DFT results

Calculations on the reaction O-H* + SiH3(NiPr2) → O-SiH2(NiPr2)* + H2 (SiH3(NiPr2) = (diisopropylamino)silane) on amorphous SiO2 with 4.1 OH per nm² (1.45 nm² cell, gas at 10 Pa) with transition-state theory on optB88-vdW//r2SCAN+rVV10 (remark: r2SCAN+rVV10 missed its lab check on sticking probabilities; one patch of a glass that a learned potential made; the adsorbed and transition states count from slightly different forms of the surface; the slab has a lower form; with estimated vibrations) yield a log10 of the net rate per site in s⁻¹ at 150 °C, for this reaction in the absence of competing ones of -7.0, a log10 of the net rate per site in s⁻¹ at 250 °C, for this reaction in the absence of competing ones of -5.8, a log10 of the net rate per site in s⁻¹ at 350 °C, for this reaction in the absence of competing ones of -5.3 and a log10 of the net rate per site in s⁻¹ at 450 °C, for this reaction in the absence of competing ones of -5.0.
Calculations on the reaction PH3 → PH2* + H* (with the H going to the surface's O) on a-HfO2 (6.7 OH/nm²) (A = 1.19 nm², P = 10 Pa) with transition-state theory on rev-vdW-DF2//r2SCAN+rVV10 (remark: this method missed its lab check on sticking probabilities; one patch of a glass that a learned potential made; other bonds change too; the product can fall back, so it assumes a further step that takes 1 s) yield a log10 of the net rate per site in s⁻¹ at 150 °C, for this reaction in the absence of competing ones of -14.9, a log10 of the net rate per site in s⁻¹ at 250 °C, for this reaction in the absence of competing ones of -14.3, a log10 of the net rate per site in s⁻¹ at 350 °C, for this reaction in the absence of competing ones of -13.9 and a log10 of the net rate per site in s⁻¹ at 450 °C, for this reaction in the absence of competing ones of -13.6.
Calculations on the reaction MoCl5 → MoCl4* + Cl* at a full inhibitor layer of butanethiol (bound by BuSH + OH* → C4H9S* + H2O; 3.1 per nm²) on a-Ta2O5 (4.7 OH/nm²) (A = 1.27 nm², P = 10 Pa) with transition-state theory on HSE06-D3(BJ)//r2SCAN+rVV10 (remark: not checked against measurements; an unconfirmed saddle; one patch of a glass that a learned potential made; other bonds change too; the product can fall back, so it assumes a further step that takes 1 s; the slab has a lower form; with estimated vibrations) yield a log10 of the net rate per site in s⁻¹ at 250 °C, for this reaction in the absence of competing ones of -0.2, a log10 of the net rate per site in s⁻¹ at 400 °C, for this reaction in the absence of competing ones of -2.7 and a log10 of the net rate per site in s⁻¹ at 550 °C, for this reaction in the absence of competing ones of -4.6.
With transition-state theory on optB88-vdW//r2SCAN+rVV10, we obtain for the reaction Hf(OiPr)4 → C12H27HfO4* + H* (by C-H scission; Hf(OiPr)4 = tetraisopropoxohafnium) at a full inhibitor layer of aniline (bound by aniline → C6H6N* + ½ H2; 1.9 per nm²), less one molecule per cell, on bare Ru(0001) (1.57 nm² cell, gas at 10 Pa) (remark: not checked against measurements; assumes that the H is carried off; with estimated vibrations) a log10 of the net rate per site in s⁻¹ at 150 °C, for this reaction in the absence of competing ones of 2.2, a log10 of the net rate per site in s⁻¹ at 250 °C, for this reaction in the absence of competing ones of 3.8 and a log10 of the net rate per site in s⁻¹ at 350 °C, for this reaction in the absence of competing ones of 4.0.
Calculations on the reaction [C5H4N]* + Ru(tmm)(CO)3 → [C5H4N]Ru(tmm)(CO)2* + CO (Ru(tmm)(CO)3 = tricarbonyl(trimethylenemethane)ruthenium) at a full inhibitor layer of pyridine (bound by pyridine → C5H4N* + H*; 3.8 per nm²), less one molecule per cell, on bare C54-TiSi2(001) (1.57 nm² cell, gas at 10 Pa) with transition-state theory on rev-vdW-DF2//r2SCAN+rVV10 (remark: not checked against measurements; a structure isn't fully relaxed; an upper limit; from a constrained structure, not a true saddle; the final products' energy is unknown; the slab has a lower form; the true top may be higher; with estimated vibrations) yield a log10 of the net rate per site in s⁻¹ at 150 °C, for this reaction in the absence of competing ones of -25.8, a log10 of the net rate per site in s⁻¹ at 250 °C, for this reaction in the absence of competing ones of -21.3 and a log10 of the net rate per site in s⁻¹ at 350 °C, for this reaction in the absence of competing ones of -18.2.
With transition-state theory on rev-vdW-DF2//r2SCAN+rVV10, we obtain for the reaction Ru(tmm)(CO)3 → Ru(tmm)(CO)2* + CO* (Ru(tmm)(CO)3 = tricarbonyl(trimethylenemethane)ruthenium) at a full inhibitor layer of trimethoxy(propyl)silane (bound by Si(nPr)(OMe)3 → SiC5H13O2* + CH3O*; 1.7 per nm²), less one molecule per cell, on clean (100)-oriented TiN surface (A = 1.78 nm², P = 10 Pa) (remark: not checked against measurements; the product can fall back, so it assumes a further step that takes 1 s; with estimated vibrations) a log10 of the net rate per site in s⁻¹ at 150 °C, for this reaction in the absence of competing ones of -8.2, a log10 of the net rate per site in s⁻¹ at 250 °C, for this reaction in the absence of competing ones of -9.2 and a log10 of the net rate per site in s⁻¹ at 350 °C, for this reaction in the absence of competing ones of -9.9.
Calculations on the reaction O-H* + Ru(cymene)(chd) → O-Ru(cymene)(chd·H)* (Ru(cymene)(chd) = (1,3-cyclohexadiene)(p-cymene)ruthenium) on a-TiO2 (4.1 OH/nm²) (A = 1.46 nm², P = 10 Pa) with transition-state theory on rev-vdW-DF2//r2SCAN+rVV10 (remark: this method missed its lab check on sticking probabilities; a lower path may exist; one patch of a glass that a learned potential made; the product can fall back, so it assumes a further step that takes 1 s) yield a log10 of the net rate per site in s⁻¹ at 150 °C, for this reaction in the absence of competing ones of 0.6, a log10 of the net rate per site in s⁻¹ at 250 °C, for this reaction in the absence of competing ones of -2.6, a log10 of the net rate per site in s⁻¹ at 350 °C, for this reaction in the absence of competing ones of -4.8 and a log10 of the net rate per site in s⁻¹ at 450 °C, for this reaction in the absence of competing ones of -6.4.
Calculations on the reaction MoCl5 → MoCl4* + Cl* at a full inhibitor layer of acetic acid (bound by AcOH + OH* → C2H3O2* + H2O; 3.8 per nm²) on disordered RuO2/Ru(0001) with 3.8 OH nm⁻², a stand-in for ruthenium's native oxide (A = 1.57 nm², P = 10 Pa) with transition-state theory on optB88-vdW//r2SCAN+rVV10 (remark: not checked against measurements; its electronic state is in doubt; one patch of a glass that a learned potential made; other bonds change too; the product can fall back, so it assumes a further step that takes 1 s; with estimated vibrations) yield a log10 of the net rate per site in s⁻¹ at 250 °C, for this reaction in the absence of competing ones of 1.8, a log10 of the net rate per site in s⁻¹ at 400 °C, for this reaction in the absence of competing ones of -1.9 and a log10 of the net rate per site in s⁻¹ at 550 °C, for this reaction in the absence of competing ones of -4.2.
With transition-state theory on r2SCAN+rVV10, we obtain for the reaction ZrCp(NMe2)3 → C11H22N3Zr* + H* (by C-H scission; ZrCp(NMe2)3 = (cyclopentadienyl)tris(dimethylamido)zirconium) at a full inhibitor layer of aniline (bound by aniline → C6H6N* + ½ H2; 2.0 per nm²) on W(110) (clean surface) (A = 1.48 nm², P = 10 Pa) (remark: not checked against measurements; assumes that the H is carried off; its electronic state is in doubt; with estimated vibrations) a log10 of the net rate per site in s⁻¹ at 150 °C, for this reaction in the absence of competing ones of 0.7, a log10 of the net rate per site in s⁻¹ at 250 °C, for this reaction in the absence of competing ones of -0.8 and a log10 of the net rate per site in s⁻¹ at 350 °C, for this reaction in the absence of competing ones of -1.8.
With transition-state theory on ωB97M-V//r2SCAN+rVV10, we obtain for the reaction [C4H10O3P]* + Mo(CO)6 → [C4H10O3P]Mo(CO)5* + CO at a full inhibitor layer of butylphosphonic acid (bound by BuPO3H2 + OH* → PC4H10O3* + H2O; 5.4 per nm²) on a-Al2O3 (7.2 OH/nm²) (A = 1.11 nm², P = 10 Pa) (remark: not checked against measurements; a higher saddle may lie on the way; from a constrained structure, not a true saddle; one patch of a glass that a learned potential made; the constraint may raise the top; the reference layer relaxed to a lower form; the slab has a lower form; with estimated vibrations) a log10 of the net rate per site in s⁻¹ at 150 °C, for this reaction in the absence of competing ones of -21.8, a log10 of the net rate per site in s⁻¹ at 250 °C, for this reaction in the absence of competing ones of -17.7 and a log10 of the net rate per site in s⁻¹ at 350 °C, for this reaction in the absence of competing ones of -14.9.
Calculations on the reaction Si-H* + Hf(NEtMe)4 → Si-NEtMe* + HfH(NEtMe)3 (Hf(NEtMe)4 = tetrakis(ethylmethylamido)hafnium) on H-passivated Si(100)-2×1 with each dimer atom bonded to one H (A = 1.18 nm², P = 10 Pa) with transition-state theory on HSE06-D3(BJ)//r2SCAN+rVV10 (remark: r2SCAN+rVV10 missed its lab check on sticking probabilities; a higher saddle may lie on the way; an unconfirmed saddle; crowded by its periodic images; from a constrained structure, not a true saddle; with estimated vibrations) yield a log10 of the net rate per site in s⁻¹ at 150 °C, for this reaction in the absence of competing ones of -6.4, a log10 of the net rate per site in s⁻¹ at 250 °C, for this reaction in the absence of competing ones of -6.1, a log10 of the net rate per site in s⁻¹ at 350 °C, for this reaction in the absence of competing ones of -5.9 and a log10 of the net rate per site in s⁻¹ at 450 °C, for this reaction in the absence of competing ones of -5.7.
With transition-state theory on optB88-vdW//r2SCAN+rVV10, we obtain for the reaction MoO2Cl2 → MoO2Cl* + Cl* at a full inhibitor layer of benzenethiol (bound by PhSH → C6H5* + S* + ½ H2; 2.0 per nm²) on Mo(110) (clean surface) (A = 1.54 nm², P = 10 Pa) (remark: not checked against measurements; an upper limit; other bonds change too; with estimated vibrations) a log10 of the net rate per site in s⁻¹ at 250 °C, for this reaction in the absence of competing ones of 4.2, a log10 of the net rate per site in s⁻¹ at 400 °C, for this reaction in the absence of competing ones of 4.2 and a log10 of the net rate per site in s⁻¹ at 550 °C, for this reaction in the absence of competing ones of 4.1.
Calculations on the reaction MeSO3H → O3SMe* + H* (by O-H scission, opening one of the surface's Si-N bonds; MeSO3H = methanesulfonic acid) on a-Si3N4 surface bearing 4.3 NH2 groups and 4.3 NH groups per nm² (A = 1.16 nm², P = 10 Pa) with transition-state theory on rev-vdW-DF2//r2SCAN+rVV10 (remark: this method missed its lab check on sticking probabilities; a higher saddle may lie on the way; its edge-sharing tetrahedra may be unusually reactive; one patch of a glass that a learned potential made; the product can fall back, so it assumes a further step that takes 1 s; the slab has a lower form; with estimated vibrations) yield a log10 of the net rate per site in s⁻¹ at 150 °C, for this reaction in the absence of competing ones of -0.5, a log10 of the net rate per site in s⁻¹ at 250 °C, for this reaction in the absence of competing ones of -3.0, a log10 of the net rate per site in s⁻¹ at 350 °C, for this reaction in the absence of competing ones of -4.7 and a log10 of the net rate per site in s⁻¹ at 450 °C, for this reaction in the absence of competing ones of -6.0.
With transition-state theory on r2SCAN+rVV10, we obtain for the reaction O-[C3H9Si]* + Ru(EtCp)2 → O-Ru(EtCp)* + [C3H9Si]EtCp (Ru(EtCp)2 = bis(ethylcyclopentadienyl)ruthenium) at a full inhibitor layer of (dimethylamino)trimethylsilane (bound by SiMe3(NMe2) + H* → SiC3H9* + C2H7N; 2.7 per nm²) on amorphous WO3, OH coverage 4.1 nm⁻² (native WOx model) (A = 1.46 nm², P = 10 Pa) (remark: not checked against measurements; from a constrained structure, not a true saddle; one patch of a glass that a learned potential made; the final products' energy is unknown; with estimated vibrations) a log10 of the net rate per site in s⁻¹ at 150 °C, for this reaction in the absence of competing ones of -54.4, a log10 of the net rate per site in s⁻¹ at 250 °C, for this reaction in the absence of competing ones of -44.2 and a log10 of the net rate per site in s⁻¹ at 350 °C, for this reaction in the absence of competing ones of -37.3.
Calculations on the reaction Hf(NMe2)4 → C8H23HfN4* + H* (by C-H scission; Hf(NMe2)4 = tetrakis(dimethylamido)hafnium) at a full inhibitor layer of acetylacetone (enol) (bound by Hacac → C5H7O2* + ½ H2; 2.4 per nm²), less one molecule per cell, on Pt(111) (clean surface) (A = 1.67 nm², P = 10 Pa) with transition-state theory on optB88-vdW//r2SCAN+rVV10 (remark: not checked against measurements; assumes that the H is carried off; with estimated vibrations) yield a log10 of the net rate per site in s⁻¹ at 150 °C, for this reaction in the absence of competing ones of 4.1, a log10 of the net rate per site in s⁻¹ at 250 °C, for this reaction in the absence of competing ones of 3.2 and a log10 of the net rate per site in s⁻¹ at 350 °C, for this reaction in the absence of competing ones of 1.8.
Calculations on the reaction PhNMe2 → C8H10N* + H* (by C-H scission; PhNMe2 = N,N-dimethylaniline) on Cu(111) (clean surface) (A = 0.88 nm², P = 10 Pa) with transition-state theory on optB88-vdW//r2SCAN+rVV10 (remark: r2SCAN+rVV10 missed its lab check on sticking probabilities; assumes that the H is carried off) yield a log10 of the net rate per site in s⁻¹ at 150 °C, for this reaction in the absence of competing ones of -0.5, a log10 of the net rate per site in s⁻¹ at 250 °C, for this reaction in the absence of competing ones of -0.6, a log10 of the net rate per site in s⁻¹ at 350 °C, for this reaction in the absence of competing ones of -0.6 and a log10 of the net rate per site in s⁻¹ at 450 °C, for this reaction in the absence of competing ones of -0.5.
With transition-state theory on ωB97M-V//r2SCAN+rVV10, we obtain for the reaction O-H* + PH3 → O-PH2* + H2 on NH2/OH/NH-terminated amorphous Si2N2O (1.7, 3.4 and 3.4 groups/nm², respectively) (A = 1.18 nm², P = 10 Pa) (remark: r2SCAN+rVV10 missed its lab check on sticking probabilities; its edge-sharing tetrahedra may be unusually reactive; one patch of a glass that a learned potential made; the slab has a lower form; with estimated vibrations) a log10 of the net rate per site in s⁻¹ at 150 °C, for this reaction in the absence of competing ones of -29.6, a log10 of the net rate per site in s⁻¹ at 250 °C, for this reaction in the absence of competing ones of -23.7, a log10 of the net rate per site in s⁻¹ at 350 °C, for this reaction in the absence of competing ones of -19.7 and a log10 of the net rate per site in s⁻¹ at 450 °C, for this reaction in the absence of competing ones of -16.8.